Compound	System	Method	Remark	Result
a-In–Ga–Zn–O with cation ratio In:Ga:Zn = 5:1:6	O atom (bonded to 2 In and 2 Zn; 3.57 Å from the defect) at interstitial H (charge -1; as H on metal; nearest metals Ga at 1.6 Å, Ga at 2.4 Å, Zn at 2.4 Å, Zn at 2.9 Å and In at 3.2 Å)	HSE06 on r2SCAN geometries	such values missed their lab check; a learned potential made the glass; usually not the lowest form at this charge	¹⁷O quadrupole coupling constant (C_Q) -3.10 MHz
amorphous In-Ga-Zn oxide (In:Ga:Zn = 1:3:2)	O atom (bonded to 3 Ga and 1 Zn at 1.92 to 2.16 Å), defect-free, quenched sample 5	r2SCAN	such values missed their lab check; a learned potential made the glass	¹⁷O quadrupole coupling constant (C_Q) 2.90 MHz; quadrupole asymmetry parameter η 0.26
a-In–Ga–Zn–O with cation ratio In:Ga:Zn = 1:2:1	O atom (bonded to 1 Ga and 3 Zn; 3.48 Å from the defect) at interstitial H (charge +1; as a hydroxyl; nearest metals Zn at 2.3 Å, Ga at 2.5 Å, In at 2.7 Å, Zn at 2.8 Å and Ga at 3.0 Å)	HSE06 on r2SCAN geometries	such values missed their lab check; a learned potential made the glass; includes a lasting rearrangement of the glass	¹⁷O quadrupole coupling constant (C_Q) 1.45 MHz
a-In–Ga–Zn–O with cation ratio In:Ga:Zn = 3:2:1	O atom (bonded to 3 In and 1 Ga at 1.87 to 2.27 Å), defect-free quenched configuration #1	r2SCAN with semicore states	such values missed their lab check; a learned potential made the glass; the sign means little, as η is near 1	¹⁷O quadrupole coupling constant (C_Q) -3.30 MHz
InGaZnO4 with an amorphous structure	O atom (bonded to 2 In, 1 Ga and 1 Zn; 2.97 Å from the defect) at an O vacancy holding two H (charge 0; as one H on metal and a hydroxyl; the missing O was bonded to 3 In; nearest metals In at 2.0 Å, In at 2.1 Å, In at 2.3 Å, Zn at 3.0 Å and Zn at 3.2 Å)	HSE06 on r2SCAN geometries	such values missed their lab check; a learned potential made the glass; it may ionize in a larger cell; includes a lasting rearrangement of the glass	¹⁷O quadrupole coupling constant (C_Q) -1.88 MHz
a-In–Ga–Zn–O with cation ratio In:Ga:Zn = 4:2:3	O atom (bonded to 3 In at 2.08 to 2.15 Å), defect-free quenched configuration #1	HSE06 on r2SCAN geometries	such values missed their lab check; a learned potential made the glass	¹⁷O quadrupole coupling constant (C_Q) 6.49 MHz
a-In–Ga–Zn–O with cation ratio In:Ga:Zn = 2:3:1	O atom (bonded to 2 Ga and 1 Zn; 2.57 Å from the defect) at an O vacancy holding one H (charge -1; as H on metal; the missing O was bonded to 1 In, 2 Ga and 1 Zn; nearest metals Zn at 1.5 Å, Ga at 1.8 Å, Ga at 2.1 Å, Zn at 2.6 Å and In at 3.6 Å)	HSE06 on r2SCAN geometries	such values missed their lab check; a learned potential made the glass; metals trap two of the electrons, and in HSE06 such forms are almost never as stable as charge +1; the sign means little, as η is near 1	¹⁷O quadrupole coupling constant (C_Q) -3.32 MHz
amorphous InGaO_x (In/Ga = 3/1)	O atom (bonded to 3 In and 1 Ga at 1.81 to 2.52 Å), defect-free quenched configuration #2	r2SCAN with semicore states	such values missed their lab check; a learned potential made the glass	¹⁷O quadrupole coupling constant (C_Q) -3.04 MHz
a-In–Ga–Zn–O with cation ratio In:Ga:Zn = 2:2:1	O atom (bonded to 3 Ga at 1.85 to 1.99 Å) (the lower in coupling of 2 such), defect-free quenched configuration #7	r2SCAN with semicore states	such values missed their lab check; a learned potential made the glass	¹⁷O quadrupole coupling constant (C_Q) 4.28 MHz
Ga2O3 with an amorphous structure	O atom (bonded to 3 Ga; 2.72 Å from the defect) at an O vacancy holding two H (charge +2; as one H on metal and a hydroxyl; the missing O was bonded to 3 Ga; nearest metals Ga at 1.8 Å, Ga at 1.9 Å, Ga at 2.4 Å, Ga at 3.1 Å and Ga at 3.5 Å)	LAK on r2SCAN geometries	such values missed their lab check; a learned potential made the glass	¹⁷O quadrupole coupling constant (C_Q) 4.43 MHz
amorphous In-Ga-Zn oxide (In:Ga:Zn = 2:1:1)	O atom (bonded to 2 In and 1 Ga; 3.77 Å from the defect) at interstitial H (charge -1; as a hydroxyl; nearest metals Ga at 2.4 Å, In at 2.5 Å, In at 2.6 Å, Zn at 2.7 Å and In at 3.0 Å)	HSE06 on r2SCAN geometries	such values missed their lab check; a learned potential made the glass; it may ionize in a larger cell; metals trap two of the electrons, and in HSE06 such forms are almost never as stable as charge +1	¹⁷O quadrupole coupling constant (C_Q) 4.30 MHz
amorphous InGaO_x (In/Ga = 1/1)	O atom (bonded to 2 In and 1 Ga at 1.80 to 2.19 Å), defect-free quenched configuration #3	r2SCAN	such values missed their lab check; a learned potential made the glass	¹⁷O quadrupole coupling constant (C_Q) 5.07 MHz; quadrupole asymmetry parameter η 0.62
a-In–Ga–Zn–O with cation ratio In:Ga:Zn = 1:4:1	O atom (bonded to 2 Ga and 1 Zn; 3.37 Å from the defect) at interstitial H (charge -1; as a hydroxyl; nearest metals Ga at 2.4 Å, Zn at 2.6 Å, In at 2.8 Å, In at 2.9 Å and Ga at 3.2 Å)	LAK on r2SCAN geometries	such values missed their lab check; a learned potential made the glass; metals trap two of the electrons, and in HSE06 such forms are almost never as stable as charge +1	¹⁷O quadrupole coupling constant (C_Q) 4.02 MHz
amorphous GaZnO_x (Ga/Zn = 1/5)	O atom (bonded to 1 Ga and 3 Zn at 1.91 to 2.05 Å), defect-free quenched configuration #2	HSE06 on r2SCAN geometries	such values missed their lab check; a learned potential made the glass; the sign means little, as η is near 1	¹⁷O quadrupole coupling constant (C_Q) -3.39 MHz
amorphous InZnO_x (In/Zn = 1/5)	O atom (bonded to 1 In and 3 Zn at 1.96 to 2.13 Å) (the lower in coupling of 2 such), defect-free quenched configuration #2	LAK on r2SCAN geometries	such values missed their lab check; a learned potential made the glass	¹⁷O quadrupole coupling constant (C_Q) -2.46 MHz
a-In–Ga–Zn–O with cation ratio In:Ga:Zn = 4:1:1	O atom (bonded to 2 In and 1 Ga; to 2 In, 1 Ga and 1 Zn without the defect; 2.49 Å from the defect) at an O vacancy (charge +2; the missing O was bonded to 3 In and 1 Ga; nearest metals Ga at 1.6 Å, In at 2.1 Å, In at 2.5 Å, In at 2.8 Å and In at 3.3 Å)	HSE06 on r2SCAN geometries	such values missed their lab check; a learned potential made the glass	¹⁷O quadrupole coupling constant (C_Q) 6.02 MHz
amorphous InGaO_x (In/Ga = 2/1)	O atom (bonded to 2 In and 1 Ga; 2.86 Å from the defect) at interstitial H (charge -1; as H on metal; nearest metals Ga at 1.8 Å, In at 1.8 Å, In at 2.9 Å, Ga at 3.0 Å and Ga at 3.3 Å)	LAK on r2SCAN geometries	such values missed their lab check; a learned potential made the glass; usually not the lowest form at this charge	¹⁷O quadrupole coupling constant (C_Q) 4.39 MHz
a-In–Ga–Zn–O with cation ratio In:Ga:Zn = 1:1:2	O atom (bonded to 2 In and 2 Zn at 1.94 to 2.29 Å), defect-free quenched configuration #2	r2SCAN with semicore states	such values missed their lab check; a learned potential made the glass	¹⁷O quadrupole coupling constant (C_Q) 1.93 MHz
a-In–Ga–Zn–O with cation ratio In:Ga:Zn = 2:1:2	O atom (bonded to 2 Ga and 1 Zn; 3.67 Å from the defect) at an O vacancy (charge 0; the missing O was bonded to 1 In, 1 Ga and 1 Zn; nearest metals Ga at 1.6 Å, Zn at 1.6 Å, In at 2.0 Å, In at 3.5 Å and Ga at 3.6 Å)	r2SCAN	such values missed their lab check; a learned potential made the glass	¹⁷O quadrupole coupling constant (C_Q) 4.40 MHz; quadrupole asymmetry parameter η 0.22
a-In–Ga–Zn–O with cation ratio In:Ga:Zn = 1:1:4	O atom (bonded to 1 In, 1 Ga and 2 Zn; 3.22 Å from the defect) at interstitial H (charge -1; as H on metal; nearest metals Zn at 1.7 Å, In at 1.8 Å, Zn at 2.6 Å, Ga at 3.2 Å and Zn at 3.2 Å)	r2SCAN	such values missed their lab check; a learned potential made the glass; usually not the lowest form at this charge	¹⁷O quadrupole coupling constant (C_Q) -2.96 MHz; quadrupole asymmetry parameter η 0.29
amorphous InGaO_x (In/Ga = 1/2)	O atom (bonded to 3 Ga; to 1 In and 2 Ga without the defect; 2.05 Å from the defect) at interstitial H (charge -1; as a hydroxyl; nearest metals In at 2.6 Å, In at 2.7 Å, Ga at 2.9 Å, Ga at 3.0 Å and Ga at 3.2 Å)	r2SCAN	such values missed their lab check; a learned potential made the glass; metals trap two of the electrons, and in HSE06 such forms are almost never as stable as charge +1; includes a lasting rearrangement of the glass	¹⁷O quadrupole coupling constant (C_Q) 4.58 MHz; quadrupole asymmetry parameter η 0.48
amorphous InZnO_x (In/Zn = 1/1)	O atom (bonded to 1 In and 3 Zn; to 1 In and 2 Zn without the defect; 3.02 Å from the defect) at an O vacancy (charge 0; the missing O was bonded to 3 In and 1 Zn; nearest metals In at 2.0 Å, In at 2.4 Å, Zn at 2.6 Å, In at 2.8 Å and Zn at 3.4 Å)	LAK on r2SCAN geometries	such values missed their lab check; a learned potential made the glass	¹⁷O quadrupole coupling constant (C_Q) -2.03 MHz
a-In–Ga–Zn–O with cation ratio In:Ga:Zn = 1:3:6	O atom (bonded to 2 Ga and 1 Zn at 1.82 to 2.04 Å) (the higher in coupling of 2 such), defect-free quenched configuration #1	r2SCAN with semicore states	such values missed their lab check; a learned potential made the glass	¹⁷O quadrupole coupling constant (C_Q) 5.53 MHz
a-In–Ga–Zn–O with cation ratio In:Ga:Zn = 3:1:2	O atom (bonded to 1 In and 3 Zn; 3.81 Å from the defect) at an O vacancy (charge 0; the missing O was bonded to 1 In, 1 Ga and 2 Zn; nearest metals Ga at 1.7 Å, Zn at 1.8 Å, Zn at 1.9 Å, In at 2.6 Å and Ga at 3.3 Å)	r2SCAN	such values missed their lab check; a learned potential made the glass	¹⁷O quadrupole coupling constant (C_Q) 2.07 MHz; quadrupole asymmetry parameter η 0.75
amorphous In-Zn oxide (In:Zn = 5:1)	O atom (bonded to 3 In and 1 Zn at 2.03 to 2.18 Å), defect-free, quenched sample 2	HSE06 on r2SCAN geometries	such values missed their lab check; a learned potential made the glass	¹⁷O quadrupole coupling constant (C_Q) -1.51 MHz
amorphous GaZnO_x (Ga/Zn = 1/2)	O atom (bonded to 1 Ga and 2 Zn; 2.89 Å from the defect) at an O vacancy holding one H (charge +1; as H on metal; the missing O was bonded to 2 Ga and 1 Zn; nearest metals Ga at 1.8 Å, Zn at 1.9 Å, Zn at 2.5 Å, Ga at 3.2 Å and Zn at 3.6 Å)	r2SCAN	such values missed their lab check; a learned potential made the glass; includes a lasting rearrangement of the glass	¹⁷O quadrupole coupling constant (C_Q) 5.11 MHz; quadrupole asymmetry parameter η 0.49
amorphous GaZnO_x (Ga/Zn = 5/1)	O atom (bonded to 1 Ga and 2 Zn at 1.80 to 1.97 Å), defect-free quenched configuration #1	r2SCAN	such values missed their lab check; a learned potential made the glass	¹⁷O quadrupole coupling constant (C_Q) 4.56 MHz; quadrupole asymmetry parameter η 0.88